| Crystal | Space group | System | Method | Remark | Result |
|---|---|---|---|---|---|
| In2PSb | No. 156 | P3m1 chemical order, 50% hetero-pairs | r2SCAN | - | length of lattice vector a 4.392 angstrom; lattice constant c 14.52 angstrom; crystallographic density Dx 5.235 g cm⁻³; avg. NN distance rNN 2.635 angstrom |
| In3AlN4 | No. 8 | - | PBEsol | - | calculated direct gap Eg,dir 0.372 eV |
| Ga3NP2 | No. 156 | - | PBE | - | formation enthalpy -0.2 eV/atom |
| MoSn2S2Se4 | P-3m1 | - | PBE | doubtful: it includes the strain energy of another functional's geometry | formation enthalpy -0.3 eV/atom |